Compound	Symmetry	Theory	Result
Ca2PdAu3Ga4	P-4m2	r²SCAN	intensity reflection coefficient at 450 nm 62 %; intensity reflection coefficient at 550 nm 72 %; intensity reflection coefficient at 633 nm 72 %; intensity reflection coefficient at 650 nm 72 %
Nb4C2SbP	No. 187	r²SCAN	bare intraband plasma frequency ħω_p 4.53 eV; unscreened plasma energy (minimum over polarisation directions) 4.43 eV; lowest-energy plasmon 20.82 eV; solar energy absorption of an opaque layer 41 %; luminous transmittance T_lum for a 10 nm thin film 20 %; width of the hyperbolic region 0.00 eV
ScCoAl	No. 62	r²SCAN	ρλ product along the least favorable axis 47.8 ×10⁻¹⁶ Ω m²
CaNbPd6	No. 123	r²SCAN	bare intraband plasma frequency ħω_p 3.31 eV; unscreened plasma energy (minimum over polarisation directions) 2.57 eV; lowest-energy plasmon 9.13 eV; negative of the ratio of the real to the imaginary part of the permittivity at 633 nm 0.01; solar energy absorption of an opaque layer 43 %; luminous transmittance T_lum for a 10 nm thin film 15 %